Calculations on ordered Mg0.5Cd0.5Te [P3m1] ([1-100], [0001] shear strain component = +3%) with LDA yield an electron effective mass of 0.10 mₑ.

With mBJ, we obtain for Pb3ZrSn2O9 [Pmm2] an electron effective mass of 0.42 mₑ.

Calculations on CsKNiF6 [F-43m] with PBE+U yield an electron effective mass of 3.62 mₑ.

Calculations on Na7AgB4O10 [P1] with PBE+D3 yield an electron effective mass of 0.56 mₑ.

With PBEsol, we obtain for ordered HfSn0.5Si0.5O4 [Pmmm] an electron effective mass of 0.43 mₑ.

With PBE+D3, we obtain for hexagonal LiZnSb [P63mc] (at 3 GPa) (remark: doubtful) an electron effective mass of 0.13 mₑ.

With PBEsol, we obtain for Li2CaSiO4 [I-42m] (at 10 GPa) an electron effective mass of 0.52 mₑ.

Calculations on Lu2TaNbO8 [P2] (+2.4% biaxial strain in the (010) plane) with r2SCAN yield an electron effective mass of 4.43 mₑ.